DFT results

TiCoSi (space group Pnma, orthorhombic), (100) facet, 12.2 Å film by RPBE -> E_vac − EF 4.70 eV
ZrPtGe2 (space group Pmn2_1, orthorhombic), (100) facet, 4.1 Å film by PBEsol -> E_vac − EF 4.54 eV
face-centered cubic copper, (111) facet, 12.6 Å film by PBE -> E_vac − EF 4.77 eV [lab value: work function 4.94 eV (fcc, single crystal, (111) face, photoemission)]
PdAuSn2, thin film exposing the (10-10) face, about 15 Å thick, with In for the outermost Sn by PBEsol -> E_vac − EF 4.04 eV